When the transition state of the gas-phase oxidative addition IrCl3 + SiH2Cl2 → IrH(SiHCl2)Cl3 (triplet path, step 2 of 2) is calculated with ωB97X-D3(BJ), the Si-H internuclear distance for the bond broken in going from reactants to products is 1.70 Å, the silicon-hydrogen bond order from Mayer analysis for the bond that the reaction breaks is 0.47, the separation of the iridium and silicon atoms between which the reaction forms a bond is 2.35 Å, the Mayer bond order of the Ir–Si bond formed in the reaction is 0.65, the separation of the iridium and hydrogen atoms between which the reaction forms a bond is 1.69 Å and the Mayer bond order of the Ir–H bond formed in the reaction is 0.45.
We ran DFT-HSE06 on Rh on Ga's site in zinc-blende GaP [F-43m] (net spin 3 μB at charge -1 and 2 μB at charge -2) (remark: such energies were too low in their lab check) and found that its vertical emission energy for recombination of a conduction band electron with the defect in charge state -1 is 0.27 eV, its vertical excitation energy from the defect level to the CBM, initial charge state -2 is 0.67 eV, its vertical emission energy for radiative hole capture at charge state -2 is 1.59 eV and its vertical photoionisation energy for hole release from charge state -1 is 1.99 eV.